Computed values

Within SevenNet-l3i5 (machine-learned potential), Sr2RuPbO6 (space group No. 123) is found to have a formation energy from the elements of -1.64 eV per atom. SrPbRu2O6 (space group No. 38) was studied in MACE-MPA-0 (machine-learned potential), where its formation energy from the elements equals -1.49 eV per atom. NbW2MoS8 (space group No. 187) was studied in r2SCAN meta-GGA (remark: doubtful: it includes the strain energy of another functional's geometry), where its formation energy from the elements equals -0.99 eV per atom. Y2InAlN4 (space group No. 156) was studied in DFT-LDA, where its formation energy from the elements equals -1.43 eV per atom.